[r2SCAN] Be2Na2F7 (C2/m): nearest neighbours (Be–F) = 1.50 Å, nearest neighbours (Na–F) = 2.22 Å
[r2SCAN+rVV10] C2H2N4O2 (P21/c): energy above hull = 525 meV/atom, cohesive energy = 4.55 eV/atom, density = 1.89 g/cm³
[r2SCAN+rVV10] GaMgAgSe3 (Cm): band centre from the valence band top (filled shells, Se 4p) = -3.03 eV
[r2SCAN] Cm2Tl3Pb3 (Pmmm): electrons per atom (filled shells, Tl 6p) = 1.7, band centre from the Fermi level (filled shells, Tl 6p) = -2.88 eV, electrons per atom (filled shells, Pb 6s) = 1.6, band centre from the Fermi level (filled shells, Pb 6s) = -8.38 eV, electrons per atom (filled shells, Pb 6p) = 2.3, band centre from the Fermi level (filled shells, Pb 6p) = -2.47 eV
[r2SCAN+rVV10] ScYI6 (C2): mean Bader basin volume (Y) = 15.7 Å³, mean Bader basin volume (Sc) = 11.4 Å³, mean Bader basin volume (I) = 49.0 Å³
[r2SCAN] NbNi2Pd (Pmmn): resistivity times mean free path along worst axis = 23.4 ×10⁻¹⁶ Ω m²
[r2SCAN] Sc3Al5 (Pnma): formation energy = -0.5 eV per atom
[r2SCAN] Np2CoKS4 (Cmcm): energy above hull = 41 meV/atom, cohesive energy = 4.96 eV/atom, density = 6.03 g/cm³, formation energy with spin-orbit coupling = -1.648 eV/atom
[r2SCAN] Al3NiSc4 (P4/mmm) (remark: metallic, and in good metals electrons carry most of the heat): bulk over shear modulus = 2.06, longitudinal sound speed = 6.34 km/s, transverse sound speed = 3.44 km/s, mean sound speed = 3.84 km/s, Debye temperature = 434 K, minimum lattice thermal conductivity = 1.1 W/(m K)
[r2SCAN] Sn2P2S6 (P21/c): mean Bader basin volume (Sn) = 23.9 Å³, mean Bader basin volume (P) = 10.9 Å³, mean Bader basin volume (S) = 28.5 Å³
[r2SCAN shifted to the HSE06 gap] La2TlIO8 (C2/m): refractive index at 589 nm (along b) = 1.91, refractive index at 589 nm (at 8° from c) = 2.07, refractive index at 589 nm (nearly perpendicular to the bc plane) = 2.13
[r2SCAN+rVV10] C15H21NO3 (P21): volume = 8 Å³ per atom
[r2SCAN+U] CrMn2Pb2O9 (P-1): elastic constant (C45) = -4.5 GPa, elastic constant (C46) = 3.6 GPa, elastic constant (C56) = 2.4 GPa
[r2SCAN+rVV10] Sb16S3 (R-3m): elastic constant (C11) = 98.5 GPa, elastic constant (C12) = 34.2 GPa, elastic constant (C13) = 26.4 GPa, elastic constant (C33) = 37.0 GPa, elastic constant (C44) = 35.6 GPa, elastic constant (C14) = 17.3 GPa
[r2SCAN] In2BiCaO6 (R3): electrons per atom (filled shells, Bi 6s) = 1.5, band centre from the valence band top (filled shells, Bi 6s) = -8.85 eV, electrons per atom (filled shells, Bi 6p) = 1.2, band centre from the valence band top (filled shells, Bi 6p) = -4.21 eV, electrons per atom (filled shells, In 5s) = 0.6, band centre from the valence band top (filled shells, In 5s) = -5.59 eV
[r2SCAN] NiLaSi3 (Cmmm): mean Bader basin volume (La) = 20.2 Å³, mean Bader basin volume (Ni) = 14.6 Å³, mean Bader basin volume (Si) = 18.2 Å³
[r2SCAN] Au5Ag (Cmmm): electrons per atom (filled shells, Ag 4d) = 9.9, band centre from the Fermi level (filled shells, Ag 4d) = -4.58 eV, electrons per atom (filled shells, Au 5d) = 9.8, band centre from the Fermi level (filled shells, Au 5d) = -4.29 eV
[r2SCAN] GaRh4La2Ge3 (P-4m2): colour CIELAB (L*) = 74, colour CIELAB (a*) = 1, colour CIELAB (b*) = 1, colour CIELAB (C*) = 2
[r2SCAN] SrAu10Zn2 (Fmmm): interband ε2 (3 eV) = 6.3, interband ε2 (5 eV) = 5.1
[r2SCAN] Ga2Cu4Mg3 (C2/m): unscreened plasma energy of free electrons = 6.10 eV, least unscreened plasma energy over polarisations = 4.90 eV, lowest plasmon = 13.14 eV, plasmonic quality −ε1/ε2 at 633 nm = 1.4, sunlight absorbed by an opaque piece = 27 %, daylight through a 10 nm film = 32 %
[r2SCAN] Zn2CaSr (P4/mmm): volume = 27 Å³ per atom
[r2SCAN] Pd4Zn8In (Pmm2): interband ε2 (3 eV) = 9.5, interband ε2 (5 eV) = 5.7
[r2SCAN] Y2Cu2Sb (P4/mbm): mean Bader basin volume (Y) = 16.3 Å³, mean Bader basin volume (Cu) = 20.3 Å³, mean Bader basin volume (Sb) = 32.2 Å³
[r2SCAN+rVV10] Th3Bi2N2 (C2/m): absorption of a small sphere in water (400 to 700 nm) = 8.2 μm²/μm³, absorption of a small sphere in water (700 to 1350 nm) = 2.3 μm²/μm³